Compound & Case & Method & Remark & Result \\
\hline
reaction AlCpCl2* → AlCl2* + (Cp)* on Al/Sc-terminated Al3Sc(111) & - & harmonic transition-state theory on r²SCAN+rVV10//rev-vdW-DF2 & the same calculation in rev-vdW-DF2 missed its lab check on barriers; the surface itself rearranges; no saddle, as the path falls straight to the products & 200 °C forward rate constant, log10(k/s⁻¹) 11.3; 300 °C forward rate constant, log10(k/s⁻¹) 11.4; 400 °C forward rate constant, log10(k/s⁻¹) 11.5; log10 kb (s⁻¹ per site, unit coverages) at 300 °C 5.5; log10 of the reaction probability per gas-surface collision at 300 °C 0.0 \\
reaction Ru(CH3NC(CH3)NCH2)(Me-amd)(CO)2* → Ru(Me-amd)(CO)2* + CH3NC(CH3)NCH2* on Ru(10-11) & Me-amd: N,N'-dimethylacetamidinate & harmonic transition-state theory on optB88-vdW//rev-vdW-DF2 & the same calculation in rev-vdW-DF2 missed its lab check on barriers & 200 °C forward rate constant, log10(k/s⁻¹) 13.0; 300 °C forward rate constant, log10(k/s⁻¹) 13.1; 400 °C forward rate constant, log10(k/s⁻¹) 13.1; log10 kb (s⁻¹ per site, unit coverages) at 300 °C 2.0 \\
CH3C(CH2)OH* → CH2C(CH2)OH* + H* on Ni(111) & - & harmonic transition-state theory on r²SCAN+rVV10//rev-vdW-DF2 & the same calculation in rev-vdW-DF2 missed its lab check on barriers & 200 °C forward rate constant, log10(k/s⁻¹) 6.5; 300 °C forward rate constant, log10(k/s⁻¹) 7.6; 400 °C forward rate constant, log10(k/s⁻¹) 8.4; log10 kb (s⁻¹ per site, unit coverages) at 300 °C 4.1; log10 of the reaction probability per gas-surface collision at 300 °C 0.0 \\
the reaction Mo(CH2CHCH2)Cp(CO)2* + O* → Mo(CH2CCH2)Cp(CO)2* + OH* on Mo(321) & - & harmonic transition-state theory on r²SCAN+rVV10//rev-vdW-DF2 & the same calculation in rev-vdW-DF2 missed its lab check on barriers; the barrier may be far too high, as the path may not begin at the reactant's lowest pose; only an estimate, as no saddle converged & 200 °C forward rate constant per site at unit coverages, log10(k/s⁻¹) -5.9; 300 °C forward rate constant per site at unit coverages, log10(k/s⁻¹) -2.4; 400 °C forward rate constant per site at unit coverages, log10(k/s⁻¹) 0.1; log10 kb (s⁻¹ per site, unit coverages) at 300 °C -0.3 \\
reaction Rh(hfac)(CO)2* + O* → Rh(CF3C(O)CC(CF3)O)(CO)2* + OH* on Rh(111) & hfac: hexafluoroacetylacetonate & harmonic transition-state theory on rev-vdW-DF2 & this method missed its lab check on barriers & 200 °C forward rate constant per site at unit coverages, log10(k/s⁻¹) -4.8; 300 °C forward rate constant per site at unit coverages, log10(k/s⁻¹) -1.6; 400 °C forward rate constant per site at unit coverages, log10(k/s⁻¹) 0.7; log10 kb (s⁻¹ per site, unit coverages) at 300 °C 2.4 \\
SiH2 loss from the ring (cyclo[CH(SiH2)CHCHCHCH]* → (Cp)* + SiH2*) on the Si-terminated (011) face of PtSi with axes b < a < c & - & harmonic transition-state theory on r²SCAN+rVV10//rev-vdW-DF2 & the same calculation in rev-vdW-DF2 missed its lab check on barriers; a much lower path may exist & 200 °C forward rate constant, log10(k/s⁻¹) 0.2; 300 °C forward rate constant, log10(k/s⁻¹) 2.6; 400 °C forward rate constant, log10(k/s⁻¹) 4.4; log10 kb (s⁻¹ per site, unit coverages) at 300 °C 6.1 \\
SiH3N(C(CH3)(NCH(CH3)2))(CH(CH3)2)* → SiH2N(C(CH3)(NCH(CH3)2))(CH(CH3)2)* + H* on Si-terminated NiSi2(111) & - & harmonic transition-state theory on optB88-vdW//rev-vdW-DF2 & the same calculation in rev-vdW-DF2 missed its lab check on barriers & 200 °C forward rate constant, log10(k/s⁻¹) 2.2; 300 °C forward rate constant, log10(k/s⁻¹) 3.6; 400 °C forward rate constant, log10(k/s⁻¹) 4.6; log10 kb (s⁻¹ per site, unit coverages) at 300 °C -3.5; log10 of the reaction probability per gas-surface collision at 300 °C -7.5 \\
MoOCl4* + H* → MoOCl3* + HCl* on the Mo/N-terminated β-Mo2N(001) surface & - & harmonic transition-state theory on optB88-vdW//rev-vdW-DF2 & the same calculation in rev-vdW-DF2 missed its lab check on barriers; probably too high; only an estimate, as no saddle converged & 200 °C forward rate constant per site at unit coverages, log10(k/s⁻¹) 1.7; 300 °C forward rate constant per site at unit coverages, log10(k/s⁻¹) 4.0; 400 °C forward rate constant per site at unit coverages, log10(k/s⁻¹) 5.6; log10 kb (s⁻¹ per site, unit coverages) at 300 °C 11.8 \\
the reaction Al(C2H5)2(Cp)* → Al(C2H5)2* + (Cp)* on Al/Ni-terminated NiAl(110) & - & harmonic transition-state theory on r²SCAN+rVV10//rev-vdW-DF2 & the same calculation in rev-vdW-DF2 missed its lab check on barriers; no saddle was found on the path & 200 °C forward rate constant, log10(k/s⁻¹) 11.0; 300 °C forward rate constant, log10(k/s⁻¹) 11.5; 400 °C forward rate constant, log10(k/s⁻¹) 11.9; log10 kb (s⁻¹ per site, unit coverages) at 300 °C 8.0; log10 of the reaction probability per gas-surface collision at 300 °C 0.0 \\
the reaction Ti(CH3)I3* → TiI3* + CH3* on Al-terminated Al3Ti(110) & - & harmonic transition-state theory on r²SCAN+rVV10//rev-vdW-DF2 & the same calculation in rev-vdW-DF2 missed its lab check on barriers; may include the slab's own magnetism & 200 °C forward rate constant, log10(k/s⁻¹) 10.0; 300 °C forward rate constant, log10(k/s⁻¹) 10.6; 400 °C forward rate constant, log10(k/s⁻¹) 11.1; log10 kb (s⁻¹ per site, unit coverages) at 300 °C 10.1 \\
surface reaction TaNF3(ads) + H(ads) → TaNF2(ads) + HF(ads) on N-terminated ε-TaN(10-11) & - & harmonic transition-state theory on RPBE//rev-vdW-DF2 & freeing the products takes more than this barrier; probably too high; only an estimate, as no saddle converged; a reactant or product has no intact minimum & 200 °C forward rate constant per site at unit coverages, log10(k/s⁻¹) -11.7; 300 °C forward rate constant per site at unit coverages, log10(k/s⁻¹) -7.1; 400 °C forward rate constant per site at unit coverages, log10(k/s⁻¹) -3.9 \\
reaction Ru(acac)2(CO)2* → Ru(CH3C(O)CC(CH3)O)(acac)(CO)2* + H* on Al-terminated RuAl(100) precovered with 1.9 acac per nm² & 1.61 nm² cell, acac: acetylacetonate & harmonic transition-state theory on optB88-vdW//rev-vdW-DF2 & the same calculation in rev-vdW-DF2 missed its lab check on clean surfaces' barriers; the barrier may be too high, as the path starts above the reactants' lowest state; may be too fast, as any rise to the separated fragments isn't counted & 200 °C forward rate constant, log10(k/s⁻¹) 2.5; 300 °C forward rate constant, log10(k/s⁻¹) 4.1; 400 °C forward rate constant, log10(k/s⁻¹) 5.3 \\
SiHCl* → SiCl* + H* on Ir(111) & - & harmonic transition-state theory on RPBE//rev-vdW-DF2 & the saddle is mainly another motion than the bond's breaking & 200 °C forward rate constant, log10(k/s⁻¹) 12.8; 300 °C forward rate constant, log10(k/s⁻¹) 12.8; 400 °C forward rate constant, log10(k/s⁻¹) 12.8; log10 kb (s⁻¹ per site, unit coverages) at 300 °C 4.5 \\
bond scission in SiI3N(CH3)2* giving N(CH3)2* and SiI3* on C49-TiSi2(021) terminated by Si atoms (lattice constants a < c < b) & - & harmonic transition-state theory on optB88-vdW//rev-vdW-DF2 & the same calculation in rev-vdW-DF2 missed its lab check on barriers; only an estimate, as no saddle converged & 200 °C forward rate constant, log10(k/s⁻¹) -0.6; 300 °C forward rate constant, log10(k/s⁻¹) 1.8; 400 °C forward rate constant, log10(k/s⁻¹) 3.4; log10 of the reaction probability per gas-surface collision at 300 °C -8.8 \\
reaction TiCpNCl2* → TiCpCl2* + N* on N/Ti-terminated TiN(100) & - & harmonic transition-state theory on rev-vdW-DF2 & this method missed its lab check on barriers; DFT didn't follow the whole path & 200 °C forward rate constant, log10(k/s⁻¹) -8.7; 300 °C forward rate constant, log10(k/s⁻¹) -5.2; 400 °C forward rate constant, log10(k/s⁻¹) -2.7; log10 kb (s⁻¹ per site, unit coverages) at 300 °C 8.6 \\
Co(CH2CHCH2)_ads + H_ads -> Co_ads + CH3CHCH2_ads on CoSi2(111) (Si-terminated) & - & harmonic transition-state theory on RPBE//rev-vdW-DF2 & the saddle is only one stage's, and another may be higher; DFT didn't follow the whole path & 200 °C forward rate constant per site at unit coverages, log10(k/s⁻¹) -2.6; 300 °C forward rate constant per site at unit coverages, log10(k/s⁻¹) 0.0; 400 °C forward rate constant per site at unit coverages, log10(k/s⁻¹) 1.8; log10 kb (s⁻¹ per site, unit coverages) at 300 °C 7.0 \\
H atom transfer from adsorbed SiH2N(CH3)2 to the Si-terminated (112) surface of tetragonal MoSi2, leaving SiHN(CH3)2* & - & harmonic transition-state theory on RPBE//rev-vdW-DF2 & - & 200 °C forward rate constant, log10(k/s⁻¹) 7.3; 300 °C forward rate constant, log10(k/s⁻¹) 8.4; 400 °C forward rate constant, log10(k/s⁻¹) 9.1 \\
the reaction Al(CH3CH(CH2)CH3)3F* → Al(CH3CH(CH2)CH3)3* + F* on Al/Rh-terminated RhAl(110) & - & harmonic transition-state theory on optB88-vdW//rev-vdW-DF2 & the same calculation in rev-vdW-DF2 missed its lab check on barriers & 200 °C forward rate constant, log10(k/s⁻¹) 0.4; 300 °C forward rate constant, log10(k/s⁻¹) 2.5; 400 °C forward rate constant, log10(k/s⁻¹) 4.0; log10 kb (s⁻¹ per site, unit coverages) at 300 °C 7.6 \\
the reaction CH3N* → CH2N* + H* on Ni/Si-terminated NiSi(111) & - & harmonic transition-state theory on rev-vdW-DF2 & this method missed its lab check on barriers & 200 °C forward rate constant, log10(k/s⁻¹) 3.0; 300 °C forward rate constant, log10(k/s⁻¹) 4.7; 400 °C forward rate constant, log10(k/s⁻¹) 5.8; log10 kb (s⁻¹ per site, unit coverages) at 300 °C 3.0 \\
reaction NbCp(CO)3* → Nb(CO)3* + (Cp)* on Si-terminated NbSi2(10-12) & - & harmonic transition-state theory on r²SCAN+rVV10//rev-vdW-DF2 & the same calculation in rev-vdW-DF2 missed its lab check on barriers; the surface itself rearranges; the saddle has no imaginary mode on a rigid slab; the barrier may be too low, as DFT didn't follow the whole path; the barrier may be far too high, as the path may not begin at the reactant's lowest pose; DFT didn't follow the whole path & 200 °C forward rate constant, log10(k/s⁻¹) -4.7; 300 °C forward rate constant, log10(k/s⁻¹) -1.7; 400 °C forward rate constant, log10(k/s⁻¹) 0.5 \\